Computed values

## polar orthorhombic (Pca2_1) HfO2, Sr on 3.12% of cation sites, compensating O vacancies on 1.56% of O sites, uncompensated O vacancies on 3.12% of O sites, stress-free, one quasi-random Hf31SrO61 cell
r2SCAN+rVV10 results
effective coordination number of Sr: 6.1
mean bond length of Sr: 2.434 Å
effective coordination number of Hf: 6.4
mean bond length of Hf: 2.125 Å
effective coordination number of O: 3.4
mean bond length of O: 2.127 Å

## 3.12 cat.% Sr-doped tetragonal Hf0.5Zr0.5O2 (P42/nmc) with 1.56% compensating plus 3.12% uncompensated vacancies on the O sites, stress-free, one quasi-random Zr16Hf15SrO61 cell
r2SCAN+rVV10 results
remark: the tetragonal cell is distorted, and is tetragonal only on average
effective coordination number of Sr: 7.5
mean bond length of Sr: 2.511 Å
effective coordination number of Hf: 6.6
mean bond length of Hf: 2.130 Å
effective coordination number of Zr: 6.4
mean bond length of Zr: 2.156 Å